First-principles data

* InBiPBr, two-dimensional crystal, +4% in-plane biaxial strain: DFT (PBEsol) total energy per atom referenced to zero strain 18.72 meV atom⁻¹, average in-plane stress σ2D (+ tensile, − compressive) 2.109 N/m
* B2 NiAl in Pm-3m, +2% uniaxial strain along [111]: DFT (PBE) softest optical mode frequency at q = 0 (negative if unstable) 262.6 cm-1
* vacancy-ordered double perovskite Cs2TeCl6 in Fm-3m, -2% biaxial strain in the (001) plane: DFT (PBEsol) εs 7.3
* orthorhombic SnGeS₂ in Pmc2₁, #26: PBE0@PBE calculated direct band gap 2.155 eV
* trigonal CdZnSSe in P3m1, #156: r2SCAN meta-GGA a 4.060 Å, lattice parameter c 13.48 Å, ρ 4.987 g/cm³, mean NN distance 2.441 Å, shortest Cd nearest-neighbour distance 2.523 Å, maximum first-shell bond length around cadmium 2.638 Å
* tetragonal Cd₇Pb in P4/mmm, #123: PET-OMat-S (machine-learned potential) (remark: without LO-TO splitting) maximum zone-center phonon frequency (no LO-TO splitting) 101 cm-1
* PbSiO3 in Pm-3m, +0.8% biaxial strain in the (111) plane: DFT (PBE) hole effective mass (harmonic mean over directions) 0.508 mₑ, total energy per atom referenced to zero strain 1.871 meV atom⁻¹, average in-plane normal stress (+ tensile, − compressive) 3.920 GPa
* BaPbSn2O6 in Amm2, +1% biaxial strain in the (001) plane, other dimensions held: DFT (PBEsol) electron effective mass m* 0.22 mₑ
* OsPt2Ni in P4/mmm: DFT (PBEsol) volume per atom 13.7 Å³ per atom
* Sr3Zr3In2C2 in P-4m2: r2SCAN meta-GGA ρ 5.494 g/cm³, mean NN distance 2.595 Å, a 4.877 Å, lattice parameter c 10.04 Å, mean bond length between the Zr site and its 2 nearest neighbours 2.355 Å
* tetragonal BaTiO₃ (barium titanate) in I4/m, #87: DFT (PBE) (remark: doubtful) hole effective mass (harmonic mean over directions) 2.521 mₑ
* monoclinic CaMgOS in Pm, #6, ordered Pm structure with 67% unlike-atom pairs: MACE-MPA-0+D3(BJ) (machine-learned potential) (remark: doubtful: the cells may differ in a second way, such as a distortion that only some of them made, so their differences needn't come from the stated change) volume per atom 17.0 Å³ per atom